r²SCAN run on ScPt₂In (P6₃/mmc) finished: shear modulus G = 37 GPa, modulus of elasticity in tension = 103 GPa